DFT results

We ran PBE+U linear response on tetragonal MnGeN₂ (I4̄2d) (transition: Néel) and found that its Curie-Weiss temperature from linear response is -805 K, its energy width of the spin-wave dispersion from a linear-response (LR) calculation is 75 meV and its magnon velocity from linear response is 25.1 km/s.